Calculated properties

* KGeVCl6 in P312, (11-20) surface, 6.5 Å film: HSE06 VBM depth below vacuum 7.2 eV
* VTiO4 (010) in P21/m, 5.5 Å thick layer: PBEsol VBM depth below vacuum 4.9 eV
* Ba2CN2Br2 (010) in C2/m, 11.5 Å thick layer: HSEsol VBM depth below vacuum 5.3 eV
* PbCdSnS3 in P3m1, (11-20) surface, 4.0 Å film: PBEsol+D3 VBM depth below vacuum 5.0 eV
* Sn3O4 in P21/c, freestanding sheet, 2-layer-thick film: r2SCAN+rVV10 VBM depth below vacuum 5.3 eV
* LiTlHgTe2 in C2/m, (110) surface, 8.6 Å film: r2SCAN+SOC VBM depth below vacuum 5.0 eV
* ZrHfN2O (100) in I4mm, 8.0 Å thick layer: r2SCAN VBM depth below vacuum 4.9 eV
* Mo2W3S6Se4 in Cm, freestanding sheet, 1-layer: rVV10 VBM depth below vacuum 5.6 eV